InZnAuLa (space group F-43m, no. 216) | r²SCAN | color coordinate L* 84 | color coordinate a* 0.00 | b* value 17 | chroma (C*_ab) 17
Pd3PtB2 (space group Pm) | r²SCAN | color coordinate L* 72 | color coordinate a* 2 | b* value 0.00 | chroma (C*_ab) 2
NbCoRu2 (space group P4/mmm) | r²SCAN | color coordinate L* 84 | color coordinate a* 0.00 | b* value -1 | chroma (C*_ab) 1
AuPd2Ca2 (space group Immm, no. 71) | r²SCAN | color coordinate L* 75 | color coordinate a* 2 | b* value 5 | chroma (C*_ab) 5
In3Pt2PdY3 (space group P-62m, no. 189) | r²SCAN | color coordinate L* 76 | color coordinate a* -5 | b* value 2 | chroma (C*_ab) 5
Au5Hf3 (space group P4/mmm, no. 123) | r²SCAN | color coordinate L* 74 | color coordinate a* 2 | b* value 0.00 | chroma (C*_ab) 2
Al4Sr3Si2 (space group C2/m, no. 12) | r²SCAN | color coordinate L* 71 | color coordinate a* 0.00 | b* value 0.00 | chroma (C*_ab) 0.00
Ga4Sc2Y (space group Immm, no. 71) | r²SCAN | color coordinate L* 74 | color coordinate a* 3 | b* value 7 | chroma (C*_ab) 8
AgTmGe (space group P-62m, no. 189) | r²SCAN | color coordinate L* 74 | color coordinate a* 0.00 | b* value 0.00 | chroma (C*_ab) 0.00
CoZr2Sc (space group Pnma, no. 62) | r²SCAN | color coordinate L* 80 | color coordinate a* -2 | b* value 4 | chroma (C*_ab) 4
Pt3MgLa2Ge4 (space group P-4m2, no. 115) | r²SCAN | color coordinate L* 72 | color coordinate a* -1 | b* value 1 | chroma (C*_ab) 2
AgNiLa2 (space group P4/mmm, no. 123) | r²SCAN | color coordinate L* 78 | color coordinate a* -4 | b* value 6 | chroma (C*_ab) 8
Zn4Au3AgCa2 (space group P-4m2, no. 115) | r²SCAN | color coordinate L* 89 | color coordinate a* 1 | b* value 2 | chroma (C*_ab) 2
Pt2RhFe (space group P4/mmm, no. 123) | r²SCAN | color coordinate L* 87 | color coordinate a* -1 | b* value -1 | chroma (C*_ab) 2
RhYC2 (space group Amm2, no. 38) | r²SCAN | color coordinate L* 68 | color coordinate a* 3 | b* value 4 | chroma (C*_ab) 5
Zr5Ge3Si (space group P63/mcm, no. 193) | r²SCAN | color coordinate L* 77 | color coordinate a* 0.00 | b* value 5 | chroma (C*_ab) 5
Ni5ZrP2 (space group Immm, no. 71) | r²SCAN | color coordinate L* 76 | color coordinate a* 2 | b* value 10 | chroma (C*_ab) 10
Sc6SiP2S3 (space group C2/m, no. 12) | r²SCAN | color coordinate L* 66 | color coordinate a* 0.00 | b* value 3 | chroma (C*_ab) 3
MoRhP2 (space group P63/mmc) | r²SCAN | color coordinate L* 77 | color coordinate a* -2 | b* value 0.00 | chroma (C*_ab) 2
RhBiBa2O6 (space group Fm-3m, no. 225) | r²SCAN | color coordinate L* 68 | color coordinate a* -2 | b* value 0.00 | chroma (C*_ab) 2
Pt9Si2Sb (space group P4/mmm, no. 123) | r²SCAN | color coordinate L* 82 | color coordinate a* -3 | b* value 0.00 | chroma (C*_ab) 3
Sn3Ir4MgSr2 (space group P-4m2, no. 115) | r²SCAN | color coordinate L* 78 | color coordinate a* 2 | b* value 0.00 | chroma (C*_ab) 2
Hf2PdGe2 (space group C2/m) | r²SCAN | color coordinate L* 76 | color coordinate a* -2 | b* value 5 | chroma (C*_ab) 5
Ca2MgCu3 (space group R-3m) | r²SCAN | color coordinate L* 90 | color coordinate a* -3 | b* value 22 | chroma (C*_ab) 22